First-principles data

Formula; Space group; Method; Result
Cs2PbCd2Te4; C2/m; r2SCAN+rVV10; "field gradient Vzz (Cs) -2.58 ×10²¹ V/m²; field gradient's asymmetry (Cs) 0.02; quadrupole coupling size (Cs) 0.214 MHz; highest NQR line (Cs) 0.046 MHz; field gradient Vzz (Pb) 24.9 ×10²¹ V/m²; field gradient's asymmetry (Pb) 0.02"
CaZrTeO6; P-31c; r2SCAN; distance to the next valence band 0.00 eV
Y6PtZn5; Cmmm; r2SCAN; bulk modulus 73 GPa
Sr3VBr8; C222; r2SCAN+U+rVV10; volume 36.6 Å³/atom
lawsonite (CaAl2Si2O7(OH)2·H2O); Cmcm; r2SCAN; "electrons per atom (filled shells, O 2p) 5.2; band centre from the valence band top (filled shells, O 2p) -2.73 eV"
α-MgH2; -; r2SCAN; "electrons per atom (filled shells, H 1s) 1.7; band centre from the valence band top (filled shells, H 1s) -1.80 eV"
Rb2HgSnTe4; I-42m; r2SCAN+rVV10; mean electron mass 0.29 m_e
TiRh3Ga2; P4/mmm; r2SCAN; mean interband ε2 from 800 to 2500 nm 28